First-principles data

crystal & system & theory & remark & result \\
\hline
Mo(110), with half a layer of O in threefold hollows (2×1) & surface Mo atom (bonded to O and 10 Mo, and to Zn of the adsorbate; 1.2 Å below the adsorbate-free surface's top heavy atom; one of 2 alike) beside reacted ZnEt2 (split into C2H5Zn (on Mo) and C2H5 (on Mo)), coverage 0.89 per nm² & RPBE ΔSCF on r2SCAN+rVV10 geometries & its lab check passed, but had no case like this; other products may be lower & binding energy of the Mo 3d5/2 photoemission line (zero at the Fermi level, calibrated using one measured line) 227.88 eV; molybdenum 3d5/2 core-electron binding energy shift (ΔCEBE) from the same level in the substrate -0.02 eV \\
Mo(110)/a-Al$_2$O$_3$/Mo(110) MIM structure with 6.2 added oxygen atoms per nm² & Mo atom (bonded to 2 O at 2.06 to 2.21 Å and 8 Mo at 2.61 to 3.29 Å; in the electrode's outer plane) in a stack & LAK ΔSCF on r2SCAN geometries & atoms' shifts narrowly missed their lab check; one small model of the interface; the stack has a lower, rebuilt form & molybdenum 3d5/2 photoelectron binding energy E$_b$ below the Fermi level, calibrated to one experimental reference line 228.37 eV; Mo 3d chemical shift from the mean binding energy in the electrode interior 0.25 eV \\
GaN(10-10), with one NH2 on each top Ga and one H on each top N & Mo atom (in ClMoO2; bonded to 2 O and Cl, and to 2 N of the surface) of the adsorbed product of the step N-H* + MoO2Cl2 → N-MoO2Cl* + HCl, coverage 1.01 per nm² & HSE06 ΔSCF on r2SCAN+rVV10 geometries & its lab check passed, but had no case like this; its calibration, in a metal, may not carry over; the product may have lower forms; less sure, as electrons probably drifted into a level that the hole pulls down; functionals disagree widely; less sure for a transition metal in a compound & Mo 3d5/2 core ionization energy (relative to the vacuum level of the surface with no adsorbate, calibrated using one experimental peak) 236.53 eV \\
monoclinic HfO2(010) between Mo(110) electrodes with 5.6 more O per nm² & Mo atom (bonded to 2 O at 2.04 to 2.22 Å and 8 Mo at 2.58 to 3.25 Å; in the electrode's outer plane) in a stack & r2SCAN ΔSCF & atoms' shifts narrowly missed their lab check; one small model of the interface & molybdenum 3d5/2 photoelectron binding energy E$_b$ below the Fermi level, calibrated to one experimental reference line 228.31 eV; Mo 3d chemical shift from the mean binding energy in the electrode interior 0.18 eV \\